Relaxed structures from a DFT study of Bi on Si's site at the perfect screw dislocation in Si (Fd-3m)

They can include metastable forms and reference structures, such as a clean host or a free molecule. Learned potentials proposed many of the starting structures, and made any amorphous part.

The defect in the dipole's cell (BiSi575, charge +1), relaxed in r2SCAN:
576
Lattice="20.3435 -18.8596 1.9249 19.8426 18.8596 -1.9245 0 0 15.3992" pbc="T T T"
Si 28.89 9.817 -0.952
Si 13.288 8.961 -0.694
Si 26.654 9.081 -0.73
Si 13.28 6.606 -0.628
Si 15.508 9.768 -0.553
Si 24.414 13.01 -0.571
Si 17.764 5.875 -0.461
Si 24.436 5.93 -0.528
Si 19.975 9.038 -0.491
Si 22.196 9.845 -0.532
Si 15.511 12.125 -0.522
Si 22.191 12.203 -0.481
Si 19.982 6.682 -0.449
Si 17.728 12.931 -0.443
Si 17.79 3.522 -0.321
Si 17.71 15.286 -0.31
Si 19.92 16.104 -0.287
Si 13.568 -0.452 0.047
Si 15.733 0.364 -0.031
Si 39.064 0.385 0.016
Si 19.854 18.456 -0.039
Si 5.599 0.441 0.081
Si 28.782 0.532 0.297
Si 24.586 -3.519 0.363
Si 13.502 -2.811 0.358
Si 5.487 2.785 0.358
Si 34.526 3.472 0.396
Si 26.789 -2.696 0.456
Si 32.306 2.652 0.522
Si 11.318 -3.701 0.643
Si 7.719 3.508 0.606
Si 11.306 -6.02 0.719
Si 7.711 5.883 0.699
Si 29.136 -6.685 0.814
Si 30.014 6.673 0.852
Si 30.021 9.032 0.925
Si 9.055 -6.684 1.046
Si 9.926 6.651 1.045
Si 9.926 9.015 0.963
Si 31.471 -3.629 1.057
Si 31.371 -5.973 1.154
Si 27.742 3.702 1.244
Si 27.759 6.018 1.173
Si 12.163 9.754 1.189
Si 25.546 9.852 1.244
Si 12.204 2.678 1.347
Si 14.411 5.843 1.344
Si 25.546 12.215 1.304
Si 6.765 -2.664 1.38
Si 16.633 6.643 1.438
Si 23.323 6.709 1.408
Si 16.629 8.999 1.389
Si 23.319 9.066 1.376
Si 18.849 9.805 1.433
Si 14.391 12.905 1.394
Si 4.547 -3.487 1.503
Si 33.629 -2.803 1.511
Si 25.562 2.801 1.532
Si 14.424 3.485 1.49
Si 21.104 5.904 1.483
Si 18.843 12.16 1.477
Si 21.06 12.967 1.468
Si 10.285 -0.549 1.601
Si 18.914 2.735 1.637
Si 21.125 3.547 1.616
Si 21.034 15.321 1.608
Si 33.466 -0.458 1.815
Si 25.489 0.441 1.842
Si 23.325 -0.38 1.914
Si 2.2 0.416 1.91
Si 12.404 0.354 1.88
Si 18.984 0.385 1.901
Si 35.698 0.358 1.92
Si 16.779 -0.432 1.951
Si 6.677 -0.339 2.028
Si 19.159 -16.123 2.184
Si 21.37 -15.309 2.203
Si 21.264 -3.542 2.201
Si 16.827 -2.785 2.182
Si 23.471 -2.723 2.242
Si 21.344 -12.956 2.332
Si 19.082 -6.703 2.334
Si 21.3 -5.897 2.342
Si 14.616 -3.589 2.288
Si 35.657 2.705 2.271
Si 4.363 3.574 2.284
Si 16.881 -12.221 2.375
Si 23.562 -12.157 2.405
Si 16.872 -9.863 2.424
Si 23.553 -9.802 2.435
Si 19.094 -9.059 2.379
Si 14.629 -5.944 2.419
Si 14.657 -13.025 2.468
Si 25.758 -6.655 2.5
Si 27.79 -3.573 2.498
Si 10.154 -2.773 2.51
Si 12.413 -9.089 2.624
Si 25.772 -9.005 2.57
Si 12.415 -6.741 2.631
Si 31.152 3.485 2.569
Si 27.998 -5.914 2.679
Si 8.813 2.868 2.652
Si 31.152 5.851 2.702
Si 28.77 0.607 2.835
Si 8.711 0.562 2.93
Si 28.892 9.83 2.904
Si 7.935 -5.866 3.038
Si 11.06 5.849 3.039
Si 32.521 -6.754 3.106
Si 28.891 2.909 3.093
Si 26.662 9.076 3.149
Si 7.947 -3.497 3.155
Bi 30.24 -2.72 3.202
Si 11.061 3.483 3.18
Si 13.285 6.631 3.227
Si 26.66 6.72 3.163
Si 13.282 8.993 3.165
Si 24.438 5.934 3.331
Si 15.508 9.777 3.298
Si 22.193 9.838 3.315
Si 15.506 12.133 3.334
Si 24.41 13 3.267
Si 34.723 -3.6 3.45
Si 17.758 5.868 3.386
Si 19.977 6.676 3.397
Si 19.973 9.032 3.356
Si 22.19 12.195 3.366
Si 17.723 12.939 3.41
Si 3.399 -2.718 3.485
Si 15.563 2.697 3.471
Si 17.779 3.511 3.523
Si 24.452 3.58 3.458
Si 17.701 15.295 3.545
Si 36.934 -2.785 3.554
Si 22.243 2.768 3.563
Si 19.912 16.108 3.566
Si 26.751 -0.336 3.717
Si 3.243 -0.378 3.824
Si 36.876 -0.432 3.793
Si 15.604 0.355 3.826
Si 22.286 0.417 3.83
Si 39.084 0.385 3.84
Si 19.835 18.458 3.835
Si 13.379 -0.459 3.928
Si 20.096 -0.403 3.855
Si 5.408 0.436 3.9
Si 32.544 0.398 3.884
Si 22.496 -16.094 4.102
Si 18.033 -15.346 4.143
Si 17.944 -3.571 4.122
Si 20.154 -2.754 4.098
Si 24.596 -3.489 4.241
Si 13.487 -2.804 4.206
Si 5.474 2.795 4.209
Si 18.006 -12.989 4.279
Si 24.688 -12.932 4.333
Si 20.227 -12.182 4.267
Si 20.217 -9.825 4.306
Si 22.439 -9.021 4.346
Si 15.752 -6.727 4.331
Si 22.429 -6.662 4.293
Si 17.969 -5.925 4.253
Si 30.374 -0.266 4.301
Si 34.539 3.508 4.26
Si 13.54 -12.24 4.439
Si 15.756 -9.083 4.365
Si 24.651 -5.853 4.386
Si 26.809 -2.663 4.356
Si 32.318 2.718 4.407
Si 26.911 -12.151 4.502
Si 13.538 -9.887 4.503
Si 26.908 -9.796 4.513
Si 11.257 -3.526 4.457
Si 7.658 3.685 4.492
Si 11.265 -5.901 4.555
Si 7.67 6.004 4.565
Si 29.139 -6.682 4.689
Si 30.019 6.654 4.695
Si 29.14 -9.045 4.757
Si 9.931 9.024 4.817
Si 30.019 9.018 4.768
Si 9.05 -6.667 4.904
Si 9.922 6.666 4.89
Si 31.406 -6.059 5.028
Si 27.802 5.895 5.044
Si 27.805 3.523 5.148
Si 12.165 9.759 5.073
Si 25.531 9.874 5.092
Si 6.774 -2.696 5.199
Si 12.214 2.648 5.224
Si 14.411 5.829 5.19
Si 16.631 8.997 5.237
Si 23.314 9.067 5.227
Si 25.532 12.227 5.157
Si 31.538 -3.764 5.284
Si 4.554 -3.503 5.34
Si 14.433 3.467 5.343
Si 21.097 5.907 5.332
Si 16.633 6.638 5.288
Si 23.314 6.71 5.259
Si 18.852 9.804 5.281
Si 18.848 12.161 5.324
Si 14.393 12.909 5.256
Si 21.068 12.971 5.314
Si 33.672 -2.798 5.413
Si 25.576 2.79 5.385
Si 8.691 0.532 5.45
Si 18.905 2.736 5.482
Si 21.116 3.552 5.462
Si 21.045 15.328 5.453
Si 6.573 -0.372 5.732
Si 33.676 -0.438 5.724
Si 18.964 0.384 5.727
Si 25.681 0.446 5.667
Si 16.775 -0.436 5.754
Si 23.456 -0.373 5.759
Si 2.199 0.415 5.808
Si 35.843 0.369 5.783
Si 12.3 0.323 5.874
Si 19.168 -16.124 6.029
Si 21.379 -15.314 6.049
Si 16.819 -2.786 6.022
Si 14.61 -3.595 6.132
Si 21.272 -3.532 6.06
Si 23.482 -2.714 6.116
Si 35.683 2.71 6.117
Si 4.36 3.574 6.139
Si 21.354 -12.958 6.18
Si 16.89 -12.204 6.228
Si 19.1 -9.049 6.232
Si 19.089 -6.694 6.188
Si 21.307 -5.887 6.196
Si 14.669 -12.999 6.33
Si 23.573 -12.155 6.255
Si 16.879 -9.849 6.276
Si 23.564 -9.799 6.285
Si 25.78 -6.653 6.349
Si 14.629 -5.949 6.259
Si 12.407 -9.088 6.447
Si 25.791 -9.016 6.415
Si 12.406 -6.731 6.432
Si 28.005 -3.504 6.387
Si 8.822 2.754 6.358
Si 28.005 -5.869 6.54
Si 10.163 -2.883 6.503
Si 31.128 3.491 6.454
Si 31.137 5.859 6.563
Si 28.89 9.816 6.748
Si 10.266 -0.577 6.779
Si 30.378 -0.544 6.756
Si 7.918 -5.862 6.896
Si 11.043 5.844 6.881
Si 32.516 -6.749 7.018
Si 7.917 -3.497 7.034
Si 30.245 -2.864 6.966
Si 11.03 3.476 7.001
Si 26.65 6.732 6.967
Si 13.292 8.954 7.011
Si 26.655 9.079 6.971
Si 28.917 2.767 7.092
Si 13.282 6.6 7.073
Si 15.509 9.767 7.148
Si 24.414 13.01 7.128
Si 17.765 5.874 7.237
Si 24.437 5.929 7.172
Si 19.976 9.038 7.208
Si 22.196 9.844 7.167
Si 15.513 12.125 7.183
Si 22.192 12.202 7.218
Si 34.753 -3.597 7.335
Si 3.419 -2.719 7.326
Si 15.581 2.703 7.329
Si 24.447 3.574 7.303
Si 19.982 6.682 7.25
Si 17.73 12.931 7.259
Si 36.951 -2.78 7.428
Si 22.235 2.768 7.403
Si 17.79 3.521 7.377
Si 17.723 15.286 7.399
Si 19.928 16.106 7.415
Si 32.423 0.344 7.606
Si 22.281 0.416 7.633
Si 13.568 -0.453 7.745
Si 3.374 -0.376 7.681
Si 20.075 -0.403 7.681
Si 26.663 -0.368 7.71
Si 36.885 -0.43 7.696
Si 15.732 0.362 7.667
Si 39.072 0.39 7.716
Si 19.859 18.457 7.662
Si 5.598 0.441 7.78
Si 20.142 -2.753 7.946
Si 22.491 -16.091 7.963
Si 18.05 -15.334 7.989
Si 17.933 -3.565 7.97
Si 28.769 0.554 8.033
Si 18.017 -12.981 8.126
Si 20.235 -12.178 8.113
Si 22.433 -6.664 8.142
Si 17.962 -5.921 8.103
Si 24.638 -3.506 8.085
Si 13.5 -2.812 8.056
Si 5.487 2.786 8.057
Si 34.535 3.481 8.1
Si 24.69 -12.93 8.192
Si 20.223 -9.823 8.154
Si 15.751 -9.08 8.216
Si 22.444 -9.02 8.194
Si 15.743 -6.724 8.182
Si 24.655 -5.863 8.233
Si 26.861 -2.694 8.221
Si 32.315 2.667 8.232
Si 13.528 -12.225 8.294
Si 11.316 -3.702 8.342
Si 7.719 3.508 8.305
Si 26.906 -12.129 8.4
Si 13.523 -9.862 8.352
Si 26.908 -9.778 8.39
Si 11.305 -6.021 8.418
Si 7.711 5.883 8.398
Si 29.146 -6.671 8.531
Si 29.145 -9.036 8.61
Si 30.014 6.675 8.554
Si 30.021 9.033 8.625
Si 9.055 -6.685 8.745
Si 9.926 6.649 8.744
Si 9.927 9.013 8.662
Si 31.36 -5.899 8.879
Si 27.762 6.012 8.878
Si 12.163 9.755 8.884
Si 25.546 9.852 8.944
Si 31.36 -3.519 8.993
Si 12.203 2.676 9.046
Si 27.748 3.694 8.958
Si 14.414 5.836 9.042
Si 25.546 12.216 9.004
Si 6.766 -2.664 9.078
Si 16.634 6.641 9.137
Si 23.322 6.709 9.107
Si 16.631 8.997 9.088
Si 23.319 9.066 9.075
Si 18.851 9.803 9.133
Si 14.385 12.909 9.093
Si 4.549 -3.487 9.201
Si 33.596 -2.798 9.239
Si 25.564 2.797 9.233
Si 14.425 3.48 9.189
Si 21.104 5.904 9.183
Si 18.846 12.158 9.177
Si 21.063 12.967 9.167
Si 10.284 -0.55 9.3
Si 18.913 2.736 9.336
Si 21.124 3.548 9.315
Si 21.042 15.32 9.308
Si 33.496 -0.456 9.539
Si 25.492 0.437 9.542
Si 23.329 -0.381 9.614
Si 2.204 0.418 9.609
Si 12.403 0.353 9.58
Si 18.983 0.386 9.6
Si 35.715 0.365 9.625
Si 16.777 -0.432 9.651
Si 6.677 -0.339 9.727
Si 19.164 -16.119 9.885
Si 21.374 -15.304 9.903
Si 21.271 -3.541 9.9
Si 16.822 -2.784 9.881
Si 23.482 -2.723 9.943
Si 21.35 -12.949 10.032
Si 19.084 -6.701 10.034
Si 21.302 -5.895 10.041
Si 14.612 -3.589 9.987
Si 35.662 2.708 9.974
Si 4.364 3.574 9.983
Si 16.886 -12.216 10.075
Si 23.568 -12.148 10.105
Si 16.875 -9.859 10.123
Si 23.565 -9.79 10.135
Si 19.097 -9.057 10.078
Si 14.628 -5.943 10.118
Si 14.662 -13.018 10.169
Si 25.787 -6.629 10.203
Si 10.153 -2.773 10.21
Si 12.413 -9.089 10.325
Si 25.785 -8.984 10.27
Si 12.414 -6.741 10.33
Si 28.039 -3.495 10.264
Si 31.153 3.489 10.273
Si 28.024 -5.863 10.39
Si 8.813 2.867 10.351
Si 31.152 5.853 10.404
Si 28.791 0.575 10.535
Si 8.711 0.562 10.63
Si 28.892 9.831 10.604
Si 7.935 -5.866 10.737
Si 11.06 5.846 10.737
Si 32.514 -6.753 10.798
Si 28.903 2.88 10.8
Si 26.662 9.077 10.849
Si 7.947 -3.497 10.855
Si 30.243 -2.761 10.918
Si 11.061 3.48 10.879
Si 13.287 6.624 10.923
Si 26.66 6.72 10.863
Si 13.285 8.983 10.853
Si 24.437 5.935 11.03
Si 15.508 9.774 10.996
Si 22.193 9.837 11.015
Si 15.507 12.13 11.026
Si 24.411 13 10.967
Si 17.758 5.867 11.086
Si 19.977 6.676 11.097
Si 19.973 9.032 11.056
Si 22.191 12.194 11.066
Si 17.724 12.937 11.108
Si 34.726 -3.594 11.152
Si 3.404 -2.717 11.184
Si 15.563 2.696 11.172
Si 17.779 3.511 11.223
Si 24.451 3.581 11.155
Si 17.712 15.293 11.238
Si 36.937 -2.785 11.256
Si 22.242 2.769 11.261
Si 19.919 16.108 11.264
Si 26.758 -0.337 11.417
Si 3.245 -0.378 11.524
Si 36.886 -0.433 11.495
Si 15.603 0.355 11.526
Si 22.284 0.418 11.527
Si 39.09 0.385 11.541
Si 19.837 18.457 11.536
Si 13.378 -0.459 11.628
Si 20.095 -0.402 11.553
Si 5.409 0.436 11.599
Si 32.501 0.36 11.575
Si 22.498 -16.093 11.802
Si 18.037 -15.343 11.844
Si 17.94 -3.571 11.818
Si 20.148 -2.754 11.791
Si 30.379 -0.542 11.84
Si 24.625 -3.491 11.928
Si 13.486 -2.803 11.906
Si 5.474 2.794 11.909
Si 18.009 -12.987 11.979
Si 24.688 -12.932 12.032
Si 20.229 -12.18 11.967
Si 20.219 -9.823 12.005
Si 22.441 -9.02 12.045
Si 15.751 -6.727 12.03
Si 22.431 -6.661 11.991
Si 17.968 -5.925 11.952
Si 26.844 -2.667 12.036
Si 34.522 3.489 11.96
Si 13.54 -12.24 12.14
Si 15.756 -9.083 12.064
Si 24.653 -5.853 12.082
Si 32.299 2.685 12.103
Si 26.911 -12.152 12.201
Si 13.538 -9.887 12.203
Si 26.91 -9.798 12.211
Si 11.256 -3.526 12.157
Si 7.658 3.683 12.191
Si 11.265 -5.9 12.255
Si 7.669 6.001 12.263
Si 29.147 -6.692 12.376
Si 30.018 6.656 12.395
Si 29.139 -9.049 12.455
Si 9.93 9.018 12.511
Si 30.019 9.018 12.468
Si 9.05 -6.666 12.604
Si 9.922 6.661 12.589
Si 31.4 -6.03 12.705
Si 27.802 5.892 12.742
Si 31.425 -3.709 12.753
Si 27.806 3.518 12.843
Si 12.166 9.75 12.753
Si 25.53 9.877 12.791
Si 6.776 -2.696 12.9
Si 12.213 2.648 12.924
Si 14.41 5.83 12.89
Si 16.63 8.997 12.936
Si 23.313 9.067 12.927
Si 25.532 12.229 12.857
Si 14.392 12.904 12.948
Si 4.556 -3.503 13.041
Si 14.433 3.468 13.043
Si 21.096 5.907 13.032
Si 16.632 6.638 12.988
Si 23.313 6.711 12.959
Si 18.852 9.803 12.981
Si 18.848 12.16 13.022
Si 21.067 12.971 13.014
Si 33.606 -2.812 13.077
Si 25.574 2.794 13.082
Si 8.692 0.532 13.15
Si 18.905 2.736 13.182
Si 21.115 3.553 13.161
Si 21.046 15.327 13.153
Si 33.668 -0.455 13.402
Si 6.574 -0.372 13.433
Si 18.963 0.385 13.426
Si 25.677 0.45 13.357
Si 16.775 -0.435 13.454
Si 23.453 -0.372 13.456
Si 2.2 0.414 13.509
Si 35.833 0.361 13.476
Si 12.3 0.323 13.574
Si 19.169 -16.125 13.73
Si 21.38 -15.315 13.749
Si 21.265 -3.534 13.747
Si 16.819 -2.786 13.721
Si 14.61 -3.595 13.832
Si 23.473 -2.716 13.786
Si 35.677 2.702 13.814
Si 4.359 3.572 13.839
Si 21.353 -12.96 13.88
Si 16.883 -12.212 13.928
Si 19.096 -9.053 13.93
Si 19.085 -6.697 13.887
Si 21.303 -5.89 13.891
Si 14.661 -13.014 14.029
Si 23.572 -12.158 13.954
Si 16.875 -9.856 13.976
Si 23.561 -9.803 13.983
Si 25.776 -6.662 14.043
Si 14.628 -5.949 13.959
Si 12.406 -9.089 14.147
Si 25.788 -9.023 14.112
Si 12.406 -6.732 14.132
Si 27.992 -3.517 14.071
Si 8.822 2.755 14.058
Si 31.122 3.484 14.145
Si 28.001 -5.88 14.223
Si 10.164 -2.882 14.204
Si 31.134 5.854 14.261
Si 30.361 -0.572 14.362
Si 10.267 -0.577 14.48
Si 7.918 -5.861 14.596
Si 30.244 -2.884 14.562
Si 11.043 5.845 14.581
Si 32.522 -6.762 14.673
Si 7.917 -3.496 14.735
Si 11.03 3.477 14.702
Si 26.648 6.735 14.662
Si 28.914 2.76 14.788
Si 34.744 -3.6 14.986
Si 3.419 -2.72 15.027
Si 15.58 2.705 15.03
Si 24.445 3.576 15.001
Si 36.945 -2.783 15.107
Si 22.234 2.769 15.102
Si 32.393 0.327 15.269
Si 22.28 0.416 15.331
Si 3.374 -0.377 15.382
Si 20.075 -0.404 15.38
Si 26.653 -0.356 15.404
Si 36.875 -0.436 15.39
Si 20.144 -2.754 15.641
Si 22.491 -16.092 15.663
Si 18.044 -15.34 15.688
Si 17.934 -3.566 15.667
Si 18.012 -12.986 15.826
Si 20.23 -12.183 15.812
Si 22.422 -6.672 15.839
Si 17.961 -5.923 15.802
Si 24.688 -12.933 15.892
Si 20.217 -9.828 15.853
Si 15.75 -9.083 15.915
Si 22.437 -9.027 15.892
Si 15.742 -6.726 15.882
Si 24.643 -5.875 15.924
Si 13.524 -12.23 15.993
Si 26.904 -12.135 16.099
Si 13.522 -9.866 16.051
Si 26.903 -9.785 16.087
Si 29.141 -9.047 16.306
